First-principles data

| Compound | Space group | Theory | Permittivity at 633 nm (ε1) | Permittivity at 633 nm (ε2) |
|---|---|---|---|---|
| half-Heusler NiMnAs | - | r²SCAN | 7.6 | 11 |
| monoclinic Sn6Au5 | C2/m | r²SCAN | -23 | 24 |
| tetragonal In4Ag3Ba2Ge | P-4m2 | r²SCAN | -8.5 | 14 |
| orthorhombic In3Au5 | Cmcm | r²SCAN | -26 | 20 |
| monoclinic Sn2Mg3Ca | C2/m | r²SCAN | 11 | 28 |
| tetragonal Pt4Ni3Si | I4/mmm | r²SCAN | -7.0 | 25 |
| hexagonal Pt3PdLaB | P6/mmm | r²SCAN | 0.00 | 24 |
| rhombohedral Zr2GeSb | R-3m | r²SCAN | 7.9 | 22 |
| tetragonal Ni3B | I-4 | r²SCAN | -8.9 | 17 |
| tetragonal MgScY | I4mm | r²SCAN | -0.67 | 22 |
| monoclinic La5CaS6 | C2/m | r2SCAN+rVV10 | -1.9 | 1.7 |
| trigonal ZnAg6La2 | P-3m1 | r²SCAN | -12 | 12 |
| LaOsSi3 | I4mm | r²SCAN | 2.9 | 27 |
| orthorhombic Sn6AgSr2 | Amm2 | r²SCAN | -4.1 | 18 |
| tetragonal Ga9NiSm2Ge2 | P4/nmm | r²SCAN | -4.6 | 33 |
| NiPt2Sn4 | R-3m | r²SCAN | -2.6 | 21 |
| hexagonal Zn3AuPtRhZr3 | P-6 | r²SCAN | 4.4 | 28 |
| tetragonal ZnYCa | I4mm | r²SCAN | -4.5 | 11 |
| Ag5InSn2 | I4/mmm | r²SCAN | -17 | 15 |
| tetragonal Au5Mg4Sr | P4/mmm | r²SCAN | -12 | 17 |
| Ca3IrN3 | P63/m | r²SCAN | 4.8 | 3.3 |
| rhombohedral Ni3Ge2S2 | R-3m | r²SCAN | 1.4 | 20 |
| rhombohedral IrNi2Sr | R-3m | r²SCAN | -5.3 | 20 |
| rhombohedral Al2Zn5Au5 | R-3m | r²SCAN | -21 | 26 |